Relaxed structures from a DFT study of O on C's site at the coherent twin boundary on (111) in C (Fd-3m)

They can include metastable forms and reference structures, such as a clean host or a free molecule. Learned potentials proposed many of the starting structures, and made any amorphous part.

A guest at one site (C431O), relaxed in r2SCAN:
432
Lattice="7.5515 -4.3599 0 0 8.7197 0 0 0 37.0507" pbc="T T T"
C 6.294 -2.186 1.518
C 2.498 0.001 1.519
C 5.028 -0.004 1.518
C 1.259 2.174 1.518
C 3.779 2.178 1.517
C 6.299 2.175 1.52
C 0 4.355 1.518
C 2.525 4.356 1.518
C 5.054 4.361 1.519
C 1.253 6.535 1.52
C 3.773 6.538 1.517
C 0 8.708 1.797
C 5.037 -2.908 2.032
C 3.768 -0.728 2.031
C 6.292 -0.732 2.032
C 2.515 1.452 2.032
C 5.036 1.451 2.033
C 1.26 3.628 2.032
C 3.785 3.632 2.031
C 0 5.808 2.035
C 2.516 5.81 2.033
C 0 1.448 2.063
C 6.297 3.625 2.063
C 1.256 7.985 2.063
C 3.774 -0.73 3.579
C 6.293 -0.729 3.579
C 5.033 1.449 3.58
C 0 1.469 3.604
C 2.518 1.451 3.578
C 1.26 3.631 3.579
C 3.779 3.63 3.579
C 6.278 3.619 3.606
C 0 5.808 3.581
C 2.519 5.809 3.58
C 5.035 5.811 3.578
C 1.274 7.978 3.606
C 5.034 -1.456 4.091
C 1.262 0.725 4.102
C 3.775 0.723 4.092
C 6.292 0.723 4.093
C 0 2.912 4.106
C 2.518 2.904 4.091
C 5.028 2.898 4.107
C 1.26 5.083 4.093
C 3.777 5.083 4.092
C 6.29 5.085 4.102
C 0 7.257 4.105
C 2.524 7.258 4.107
C 5.035 -1.456 5.635
C 1.261 0.725 5.64
C 3.776 0.723 5.636
C 6.293 0.724 5.636
C 0 2.909 5.642
C 2.518 2.904 5.635
C 5.03 2.9 5.643
C 1.26 5.083 5.636
C 3.777 5.083 5.636
C 6.291 5.085 5.64
C 0 7.26 5.641
C 2.522 7.26 5.643
C 5.034 -0.003 6.149
C 2.518 4.357 6.149
C 6.293 -2.181 6.152
C 2.519 -0.004 6.153
C 1.259 2.179 6.152
C 3.774 2.176 6.153
C 6.292 2.175 6.153
C 0 4.359 6.153
C 5.033 4.356 6.153
C 1.26 6.535 6.153
C 3.778 6.536 6.153
C 0 8.717 6.151
C 6.293 -2.182 7.69
C 2.518 -0.003 7.691
C 5.035 -0.003 7.69
C 1.259 2.178 7.69
C 3.775 2.176 7.691
C 6.293 2.176 7.691
C 0 4.359 7.691
C 2.518 4.357 7.69
C 5.034 4.357 7.691
C 1.26 6.536 7.691
C 3.778 6.536 7.691
C 0 8.717 7.69
C 3.777 -0.73 8.207
C 6.293 -0.729 8.207
C 0 1.451 8.207
C 2.517 1.45 8.208
C 5.034 1.45 8.207
C 1.259 3.631 8.207
C 3.776 3.63 8.207
C 6.293 3.63 8.207
C 0 5.811 8.208
C 2.518 5.81 8.207
C 5.035 5.81 8.208
C 1.259 7.99 8.207
C 3.776 -0.729 9.771
C 6.293 -0.729 9.771
C 0 1.451 9.771
C 2.517 1.451 9.772
C 5.034 1.451 9.771
C 1.259 3.631 9.771
C 3.776 3.631 9.771
C 6.293 3.631 9.771
C 0 5.811 9.772
C 2.518 5.811 9.771
C 5.035 5.811 9.772
C 1.259 7.991 9.771
C 6.293 -2.182 10.288
C 2.518 -0.002 10.288
C 5.035 -0.002 10.288
C 1.259 2.178 10.288
C 3.776 2.178 10.288
C 6.293 2.178 10.288
C 0 4.358 10.288
C 2.518 4.358 10.288
C 5.035 4.358 10.288
C 1.259 6.538 10.288
C 3.776 6.538 10.288
C 0 8.718 10.288
C 6.293 -2.182 11.827
C 2.518 -0.002 11.827
C 5.035 -0.002 11.827
C 1.259 2.178 11.827
C 3.776 2.178 11.827
C 6.293 2.178 11.827
C 0 4.358 11.827
C 2.518 4.358 11.827
C 5.035 4.358 11.827
C 1.259 6.538 11.827
C 3.776 6.538 11.827
C 0 8.718 11.826
C 5.035 -1.455 12.34
C 1.259 0.725 12.34
C 3.776 0.725 12.34
C 6.293 0.725 12.34
C 0 2.905 12.34
C 2.518 2.905 12.34
C 5.035 2.905 12.34
C 1.259 5.085 12.34
C 3.776 5.085 12.34
C 6.293 5.085 12.34
C 0 7.265 12.34
C 2.518 7.265 12.34
C 5.035 -1.455 13.88
C 1.259 0.725 13.88
C 3.776 0.725 13.88
C 6.293 0.725 13.88
C 0 2.905 13.88
C 2.518 2.905 13.88
C 5.035 2.905 13.88
C 1.259 5.085 13.88
C 3.776 5.085 13.88
C 6.293 5.085 13.88
C 0 7.265 13.88
C 2.518 7.265 13.88
C 3.776 -0.728 14.393
C 6.293 -0.728 14.393
C 0 1.452 14.393
C 2.518 1.452 14.393
C 5.035 1.452 14.393
C 1.259 3.632 14.393
C 3.776 3.632 14.393
C 6.293 3.632 14.393
C 0 5.812 14.393
C 2.518 5.812 14.393
C 5.035 5.812 14.393
C 1.259 7.992 14.393
C 5.035 -2.908 15.933
C 1.259 -0.728 15.933
C 3.776 -0.728 15.933
C 6.293 -0.728 15.933
C 0 1.452 15.933
C 2.518 1.452 15.933
C 5.035 1.452 15.933
C 1.259 3.632 15.933
C 3.776 3.632 15.933
C 6.293 3.632 15.933
C 0 5.812 15.933
C 2.518 5.812 15.933
C 3.776 -2.181 16.446
C 6.293 -2.181 16.446
C 0 -0.001 16.446
C 2.518 -0.001 16.446
C 5.035 -0.001 16.446
C 1.259 2.179 16.446
C 3.776 2.179 16.446
C 6.293 2.179 16.446
C 0 4.359 16.446
C 2.518 4.359 16.446
C 5.035 4.359 16.446
C 1.259 6.539 16.446
C 3.776 -2.181 17.986
C 6.293 -2.181 17.986
C 0 -0.001 17.986
C 2.518 -0.001 17.986
C 5.035 -0.001 17.986
C 1.259 2.179 17.986
C 3.776 2.179 17.986
C 6.293 2.179 17.986
C 0 4.359 17.986
C 2.518 4.359 17.986
C 5.035 4.359 17.986
C 1.259 6.539 17.986
C 6.293 -3.634 18.499
C 2.518 -1.454 18.499
C 5.035 -1.454 18.499
C 1.259 0.726 18.499
C 3.776 0.726 18.499
C 6.293 0.726 18.499
C 0 2.906 18.499
C 2.518 2.906 18.499
C 5.035 2.906 18.499
C 1.259 5.086 18.499
C 3.776 5.086 18.499
C 0 7.266 18.499
C 6.293 -3.633 20.039
C 2.518 -1.453 20.039
C 5.035 -1.453 20.039
C 1.259 0.726 20.039
C 3.776 0.726 20.039
C 6.293 0.726 20.039
C 0 2.906 20.039
C 2.518 2.906 20.039
C 5.035 2.906 20.039
C 1.259 5.086 20.039
C 3.776 5.086 20.039
C 0 7.266 20.039
C 5.035 -2.907 20.552
C 1.259 -0.727 20.552
C 3.776 -0.727 20.552
C 6.293 -0.727 20.552
C 0 1.453 20.552
C 2.518 1.453 20.552
C 5.035 1.453 20.552
C 1.259 3.633 20.552
C 3.776 3.633 20.552
C 6.293 3.633 20.552
C 0 5.813 20.552
C 2.518 5.813 20.552
C 5.035 -2.906 22.092
C 1.259 -0.726 22.092
C 3.776 -0.726 22.092
C 6.293 -0.726 22.092
C 0 1.453 22.092
C 2.518 1.453 22.092
C 5.035 1.453 22.092
C 1.259 3.633 22.092
C 3.776 3.633 22.092
C 6.293 3.633 22.092
C 0 5.813 22.092
C 2.518 5.813 22.092
C 3.776 -2.18 22.605
C 6.293 -2.18 22.605
C 0 0 22.605
C 2.518 0 22.605
C 5.035 0 22.605
C 1.259 2.18 22.605
C 3.776 2.18 22.605
C 6.293 2.18 22.605
C 0 4.36 22.605
C 2.518 4.36 22.605
C 5.035 4.36 22.605
C 1.259 6.54 22.605
C 3.776 -2.179 24.145
C 6.293 -2.179 24.145
C 0 0.001 24.145
C 2.518 0.001 24.145
C 5.035 0.001 24.145
C 1.259 2.181 24.145
C 3.776 2.181 24.145
C 6.293 2.181 24.145
C 0 4.36 24.145
C 2.518 4.36 24.145
C 5.035 4.36 24.145
C 1.259 6.54 24.145
C 6.293 -3.633 24.659
C 2.518 -1.453 24.659
C 5.035 -1.453 24.659
C 1.259 0.727 24.659
C 3.776 0.727 24.659
C 6.293 0.727 24.659
C 0 2.907 24.659
C 2.518 2.907 24.659
C 5.035 2.907 24.659
C 1.259 5.087 24.659
C 3.776 5.087 24.659
C 0 7.267 24.659
C 6.293 -3.632 26.197
C 2.518 -1.452 26.197
C 5.035 -1.452 26.197
C 1.259 0.728 26.197
C 3.776 0.728 26.197
C 6.293 0.728 26.197
C 0 2.908 26.197
C 2.518 2.908 26.197
C 5.035 2.908 26.197
C 1.259 5.088 26.197
C 3.776 5.088 26.197
C 0 7.267 26.197
C 5.035 -2.905 26.714
C 1.259 -0.726 26.714
C 3.776 -0.725 26.714
C 6.293 -0.726 26.714
C 0 1.454 26.714
C 2.518 1.454 26.714
C 5.035 1.454 26.714
C 1.259 3.634 26.714
C 3.776 3.634 26.714
C 6.293 3.634 26.714
C 0 5.814 26.714
C 2.518 5.814 26.714
C 5.035 -2.905 28.278
C 1.259 -0.725 28.278
C 3.776 -0.725 28.278
C 6.293 -0.725 28.278
C 0 1.454 28.277
C 2.518 1.455 28.278
C 5.035 1.455 28.278
C 1.259 3.635 28.278
C 3.776 3.635 28.278
C 6.293 3.635 28.278
C 0 5.815 28.278
C 2.518 5.815 28.278
C 6.293 -3.632 28.795
C 2.517 -1.452 28.795
C 5.034 -1.451 28.794
C 1.259 0.728 28.795
C 3.776 0.728 28.795
C 6.293 0.728 28.795
C 0 2.908 28.793
C 2.518 2.908 28.794
C 5.035 2.908 28.795
C 1.259 5.088 28.795
C 3.776 5.088 28.795
C 0 7.268 28.795
C 6.293 -3.632 30.334
C 2.517 -1.451 30.333
C 5.034 -1.451 30.333
C 1.259 0.728 30.334
C 3.776 0.729 30.334
C 6.293 0.728 30.334
C 0 2.908 30.33
C 2.519 2.909 30.333
C 5.035 2.909 30.333
C 1.259 5.088 30.334
C 3.776 5.089 30.334
C 0 7.268 30.335
C 3.775 -2.177 30.846
C 6.292 -2.177 30.844
C 0 0.002 30.848
C 2.517 0.002 30.848
C 5.034 0.002 30.847
C 1.26 2.183 30.844
C 3.778 2.183 30.846
C 6.293 2.182 30.848
C 0 4.359 30.844
C 2.518 4.362 30.847
C 5.035 4.362 30.848
C 1.259 6.542 30.848
C 3.774 -2.176 32.385
C 6.291 -2.176 32.382
C 0 0.002 32.389
C 2.517 0.002 32.389
C 5.033 0.003 32.388
C 1.261 2.184 32.382
C 3.779 2.184 32.385
C 6.294 2.18 32.388
C 0 4.357 32.381
C 2.519 4.363 32.388
C 5.035 4.362 32.389
C 1.259 6.54 32.388
C 5.031 -2.901 32.895
C 1.257 -0.725 32.906
C 3.774 -0.723 32.903
C 6.291 -0.725 32.899
C 0 1.461 32.893
C 2.522 1.459 32.895
C 5.034 1.456 32.903
C 1.261 3.635 32.899
C 3.778 3.637 32.903
C 6.295 3.635 32.906
C 0 5.804 32.892
C 2.518 5.816 32.903
C 5.028 -2.896 34.43
C 3.772 -0.722 34.446
C 6.289 -0.723 34.441
C 0 1.47 34.425
C 2.525 1.464 34.43
C 5.034 1.455 34.447
C 1.263 3.637 34.441
C 3.781 3.638 34.446
C 0 5.798 34.422
C 2.518 5.815 34.447
C 1.257 -0.726 34.451
C 6.295 3.634 34.451
C 6.286 -3.611 34.931
C 1.267 0.749 34.931
C 2.513 -1.45 34.963
C 5.028 -1.447 34.957
C 3.772 0.731 34.959
C 6.288 0.722 34.957
C 0 2.918 34.954
C 2.524 2.913 34.957
C 5.039 2.91 34.963
C 1.264 5.082 34.957
C 3.78 5.091 34.959
C 0 7.24 34.956
C 6.295 -3.547 36.445
C 1.258 0.813 36.445
C 0 7.004 36.423
C 5.018 -1.441 36.505
C 3.757 0.732 36.505
C 6.272 0.704 36.509
C 0 2.927 36.501
C 2.534 2.919 36.505
C 5.054 2.908 36.505
C 1.28 5.064 36.509
C 3.795 5.092 36.505
C 2.498 7.268 36.505
O 0 0.268 36.832
C 3.77 -2.176 37.022
C 6.282 -2.146 37.014
C 2.471 0.003 37.022
C 5.013 -0.006 37.022
C 1.27 2.214 37.014
C 3.782 2.184 37.022
C 6.296 2.154 37.019
C 0 4.358 37.023
C 2.539 4.353 37.022
C 5.081 4.363 37.022
C 1.256 6.514 37.019

A guest at one site (C431O), relaxed in r2SCAN:
432
Lattice="7.5515 -4.3599 0 0 8.7197 0 0 0 37.0507" pbc="T T T"
C 3.777 -2.176 1.515
C 6.303 -2.197 1.517
C 2.52 0.008 1.518
C 5.043 -0.004 1.516
C 1.267 2.178 1.518
C 3.781 2.183 1.517
C 6.3 2.184 1.516
C 0.004 4.359 1.515
C 2.518 4.368 1.516
C 5.041 4.363 1.516
C 1.249 6.557 1.517
C 0.012 0.007 1.795
C 5.038 -2.907 2.03
C 3.779 -0.723 2.031
C 6.3 -0.733 2.029
C 2.523 1.456 2.033
C 5.041 1.456 2.031
C 1.263 3.634 2.031
C 3.781 3.637 2.031
C 0.001 5.816 2.03
C 2.516 5.822 2.029
C 1.266 -0.719 2.061
C 0.01 1.455 2.061
C 6.299 3.636 2.061
C 5.037 -2.905 3.577
C 1.28 -0.732 3.605
C 3.782 -0.725 3.578
C 6.298 -0.727 3.577
C 0.007 1.474 3.605
C 2.523 1.457 3.579
C 5.038 1.454 3.578
C 1.263 3.637 3.578
C 3.779 3.636 3.578
C 6.281 3.626 3.602
C 0.003 5.815 3.577
C 2.52 5.817 3.577
C 6.294 -3.629 4.101
C 2.529 -1.454 4.106
C 5.039 -1.452 4.09
C 1.268 0.732 4.103
C 3.781 0.728 4.091
C 6.297 0.728 4.09
C 0.005 2.917 4.106
C 2.521 2.91 4.091
C 5.031 2.904 4.104
C 1.263 5.09 4.09
C 3.779 5.089 4.09
C 0.004 7.265 4.101
C 6.295 -3.63 5.638
C 2.526 -1.454 5.641
C 5.039 -1.451 5.634
C 1.265 0.73 5.64
C 3.78 0.728 5.635
C 6.297 0.728 5.634
C 0.004 2.915 5.641
C 2.521 2.909 5.635
C 5.033 2.906 5.64
C 1.263 5.089 5.634
C 3.779 5.089 5.634
C 0.004 7.266 5.638
C 0.004 0.002 6.149
C 5.039 0.002 6.148
C 2.521 4.362 6.148
C 3.782 -2.179 6.151
C 6.297 -2.176 6.151
C 2.523 0.002 6.151
C 1.263 2.184 6.151
C 3.778 2.181 6.151
C 6.296 2.181 6.15
C 0.004 4.364 6.151
C 5.037 4.361 6.15
C 1.264 6.541 6.151
C 3.781 -2.179 7.69
C 6.297 -2.177 7.689
C 0.004 0.002 7.688
C 2.522 0.002 7.689
C 5.038 0.002 7.688
C 1.263 2.183 7.689
C 3.778 2.181 7.689
C 6.296 2.181 7.689
C 0.004 4.364 7.69
C 2.521 4.362 7.688
C 5.037 4.362 7.689
C 1.263 6.541 7.689
C 5.038 -2.905 8.206
C 1.263 -0.725 8.205
C 3.78 -0.725 8.206
C 6.297 -0.724 8.206
C 0.004 1.456 8.205
C 2.521 1.455 8.207
C 5.038 1.455 8.205
C 1.262 3.636 8.206
C 3.779 3.635 8.205
C 6.296 3.635 8.205
C 0.004 5.815 8.206
C 2.521 5.815 8.206
C 5.038 -2.905 9.77
C 1.262 -0.725 9.769
C 3.78 -0.725 9.77
C 6.296 -0.725 9.77
C 0.003 1.455 9.769
C 2.52 1.455 9.77
C 5.038 1.455 9.77
C 1.262 3.635 9.77
C 3.779 3.635 9.77
C 6.296 3.635 9.769
C 0.003 5.815 9.77
C 2.521 5.815 9.77
C 3.779 -2.178 10.287
C 6.296 -2.178 10.286
C 0.003 0.002 10.286
C 2.521 0.002 10.287
C 5.038 0.002 10.287
C 1.262 2.182 10.287
C 3.779 2.182 10.287
C 6.296 2.182 10.286
C 0.003 4.362 10.287
C 2.521 4.362 10.287
C 5.038 4.361 10.286
C 1.262 6.542 10.286
C 3.779 -2.178 11.825
C 6.296 -2.178 11.825
C 0.003 0.002 11.825
C 2.52 0.001 11.825
C 5.037 0.002 11.825
C 1.262 2.182 11.825
C 3.779 2.181 11.825
C 6.296 2.182 11.825
C 0.003 4.361 11.825
C 2.52 4.361 11.825
C 5.037 4.361 11.825
C 1.262 6.541 11.825
C 6.296 -3.632 12.338
C 2.52 -1.452 12.338
C 5.037 -1.452 12.338
C 1.262 0.728 12.338
C 3.779 0.728 12.338
C 6.296 0.728 12.338
C 0.003 2.908 12.338
C 2.52 2.908 12.338
C 5.037 2.908 12.338
C 1.262 5.088 12.338
C 3.779 5.088 12.338
C 0.003 7.268 12.338
C 6.296 -3.632 13.878
C 2.52 -1.452 13.878
C 5.037 -1.452 13.878
C 1.261 0.728 13.878
C 3.778 0.728 13.878
C 6.296 0.728 13.878
C 0.003 2.908 13.878
C 2.52 2.908 13.878
C 5.037 2.908 13.878
C 1.261 5.088 13.878
C 3.778 5.088 13.878
C 0.003 7.268 13.878
C 5.037 -2.905 14.391
C 1.261 -0.725 14.391
C 3.778 -0.725 14.391
C 6.296 -0.725 14.391
C 0.003 1.455 14.391
C 2.52 1.455 14.391
C 5.037 1.455 14.391
C 1.261 3.635 14.391
C 3.778 3.634 14.391
C 6.296 3.634 14.391
C 0.003 5.814 14.391
C 2.52 5.814 14.391
C 5.037 -2.905 15.931
C 1.261 -0.726 15.931
C 3.778 -0.726 15.931
C 6.295 -0.726 15.931
C 0.002 1.454 15.931
C 2.52 1.454 15.931
C 5.037 1.454 15.931
C 1.261 3.634 15.931
C 3.778 3.634 15.931
C 6.295 3.634 15.931
C 0.002 5.814 15.931
C 2.52 5.814 15.931
C 3.778 -2.179 16.444
C 6.295 -2.179 16.444
C 0.002 0.001 16.444
C 2.519 0.001 16.444
C 5.037 0.001 16.444
C 1.261 2.181 16.444
C 3.778 2.181 16.444
C 6.295 2.181 16.444
C 0.002 4.361 16.444
C 2.519 4.361 16.444
C 5.037 4.361 16.444
C 1.261 6.541 16.444
C 3.778 -2.179 17.984
C 6.295 -2.179 17.984
C 0.002 0.001 17.984
C 2.519 0.001 17.984
C 5.036 0.001 17.984
C 1.261 2.181 17.984
C 3.778 2.181 17.984
C 6.295 2.181 17.984
C 0.002 4.361 17.984
C 2.519 4.361 17.984
C 5.036 4.361 17.984
C 1.261 6.541 17.984
C 6.295 -3.632 18.498
C 2.519 -1.452 18.498
C 5.036 -1.452 18.498
C 1.26 0.728 18.498
C 3.778 0.728 18.498
C 6.295 0.728 18.498
C 0.002 2.907 18.498
C 2.519 2.907 18.498
C 5.036 2.907 18.498
C 1.261 5.087 18.498
C 3.778 5.087 18.498
C 0.002 7.267 18.498
C 6.295 -3.632 20.037
C 2.519 -1.453 20.037
C 5.036 -1.453 20.037
C 1.26 0.727 20.037
C 3.777 0.727 20.037
C 6.295 0.727 20.037
C 0.002 2.907 20.037
C 2.519 2.907 20.037
C 5.036 2.907 20.037
C 1.26 5.087 20.037
C 3.777 5.087 20.037
C 0.002 7.267 20.037
C 5.036 -2.906 20.551
C 1.26 -0.726 20.551
C 3.777 -0.726 20.551
C 6.294 -0.726 20.551
C 0.002 1.454 20.551
C 2.519 1.454 20.551
C 5.036 1.454 20.551
C 1.26 3.634 20.551
C 3.777 3.634 20.551
C 6.294 3.634 20.551
C 0.002 5.814 20.551
C 2.519 5.814 20.551
C 5.036 -2.906 22.091
C 1.26 -0.726 22.091
C 3.777 -0.726 22.091
C 6.294 -0.726 22.091
C 0.001 1.454 22.091
C 2.518 1.454 22.091
C 5.036 1.454 22.091
C 1.26 3.634 22.091
C 3.777 3.634 22.091
C 6.294 3.634 22.091
C 0.001 5.814 22.091
C 2.518 5.814 22.091
C 3.777 -2.179 22.604
C 6.294 -2.179 22.604
C 0.001 0 22.604
C 2.518 0 22.604
C 5.036 0 22.604
C 1.26 2.18 22.604
C 3.777 2.18 22.604
C 6.294 2.18 22.604
C 0.001 4.36 22.604
C 2.518 4.36 22.604
C 5.036 4.36 22.604
C 1.26 6.54 22.604
C 3.777 -2.18 24.144
C 6.294 -2.18 24.144
C 0.001 0 24.144
C 2.518 0 24.144
C 5.035 0 24.144
C 1.26 2.18 24.144
C 3.777 2.18 24.144
C 6.294 2.18 24.144
C 0.001 4.36 24.144
C 2.518 4.36 24.144
C 5.035 4.36 24.144
C 1.26 6.54 24.144
C 6.294 -3.633 24.657
C 2.518 -1.453 24.657
C 5.035 -1.453 24.657
C 1.259 0.727 24.657
C 3.777 0.727 24.657
C 6.294 0.727 24.657
C 0.001 2.907 24.657
C 2.518 2.907 24.657
C 5.035 2.907 24.657
C 1.259 5.087 24.657
C 3.777 5.087 24.657
C 0.001 7.267 24.657
C 6.294 -3.633 26.195
C 2.518 -1.453 26.195
C 5.035 -1.453 26.195
C 1.259 0.727 26.196
C 3.776 0.727 26.196
C 6.293 0.727 26.195
C 0.001 2.907 26.195
C 2.518 2.907 26.196
C 5.035 2.907 26.195
C 1.259 5.087 26.195
C 3.776 5.087 26.195
C 0.001 7.267 26.195
C 5.035 -2.907 26.712
C 1.259 -0.726 26.712
C 3.776 -0.727 26.712
C 6.293 -0.727 26.712
C 0.001 1.453 26.712
C 2.518 1.453 26.712
C 5.035 1.453 26.712
C 1.259 3.633 26.712
C 3.776 3.633 26.712
C 6.294 3.633 26.712
C 0 5.813 26.712
C 2.517 5.813 26.712
C 5.034 -2.907 28.276
C 1.259 -0.727 28.276
C 3.776 -0.727 28.276
C 6.293 -0.727 28.276
C 0 1.453 28.276
C 2.517 1.453 28.277
C 5.035 1.453 28.276
C 1.259 3.633 28.276
C 3.776 3.633 28.276
C 6.293 3.633 28.276
C 0 5.813 28.276
C 2.517 5.813 28.276
C 6.293 -3.633 28.793
C 2.517 -1.453 28.793
C 5.034 -1.454 28.793
C 1.259 0.726 28.794
C 3.776 0.726 28.793
C 6.293 0.726 28.793
C 0 2.906 28.793
C 2.517 2.907 28.793
C 5.035 2.907 28.792
C 1.259 5.086 28.793
C 3.775 5.087 28.793
C 0 7.266 28.793
C 6.293 -3.633 30.332
C 2.516 -1.453 30.331
C 5.034 -1.454 30.332
C 1.259 0.726 30.333
C 3.776 0.726 30.332
C 6.293 0.725 30.331
C 0 2.906 30.331
C 2.517 2.907 30.332
C 5.035 2.907 30.329
C 1.258 5.086 30.332
C 3.775 5.087 30.331
C 0 7.266 30.332
C 3.774 -2.18 30.845
C 6.293 -2.181 30.846
C 0 0 30.847
C 2.517 -0.001 30.846
C 5.034 -0.001 30.846
C 1.258 2.18 30.846
C 3.778 2.181 30.842
C 6.293 2.178 30.843
C 0 4.358 30.845
C 2.516 4.36 30.846
C 5.033 4.36 30.843
C 1.258 6.54 30.846
C 6.293 -2.181 32.387
C 2.518 0.001 32.387
C 5.034 -0.002 32.387
C 7.551 -0.004 32.384
C 1.26 2.18 32.387
C 3.779 2.182 32.379
C 6.292 2.177 32.381
C 2.515 4.36 32.387
C 5.031 4.36 32.381
C 1.258 6.54 32.387
C 3.773 6.541 32.384
C -0.001 8.719 32.388
C 1.258 -0.725 32.904
C 3.775 -0.728 32.901
C 6.293 -0.73 32.901
C 7.55 1.447 32.893
C 0.001 1.452 32.904
C 2.526 1.458 32.89
C 5.035 1.451 32.897
C 1.258 3.633 32.901
C 3.775 3.634 32.897
C 6.288 3.63 32.891
C 2.515 5.814 32.901
C 5.029 5.814 32.893
C 1.258 -0.725 34.45
C 3.776 -0.728 34.445
C 6.292 -0.732 34.444
C 5.035 1.448 34.44
C 7.547 1.442 34.428
C 0.002 1.452 34.45
C 2.532 1.462 34.42
C 1.258 3.633 34.445
C 3.772 3.636 34.44
C 6.28 3.626 34.424
C 2.512 5.815 34.444
C 5.023 5.815 34.428
C 7.537 2.889 34.929
C 6.271 5.083 34.929
C 2.513 -1.451 34.961
C 5.034 -1.459 34.957
C 1.283 0.741 34.954
C 3.784 0.725 34.956
C 6.292 0.718 34.955
C 0 2.902 34.961
C 2.52 2.914 34.956
C 5.026 2.901 34.952
C 1.254 5.088 34.957
C 3.768 5.089 34.955
C 1.487 0.858 36.422
C 7.477 2.865 36.444
C 6.22 5.043 36.444
C 5.04 -1.472 36.503
C 2.508 -1.437 36.503
C 3.807 0.72 36.507
C 6.292 0.707 36.504
C 0.01 2.89 36.503
C 2.527 2.936 36.507
C 5.018 2.897 36.5
C 1.245 5.101 36.503
C 3.758 5.095 36.504
O 7.321 4.226 36.83
C 3.77 -2.177 37.021
C 6.315 -2.221 37.02
C 2.54 0.016 37.018
C 5.052 -0.015 37.02
C 1.284 2.191 37.018
C 3.779 2.181 37.021
C 6.27 2.154 37.012
C 0 4.353 37.021
C 2.513 4.383 37.02
C 5.001 4.353 37.012
C 1.234 6.579 37.02
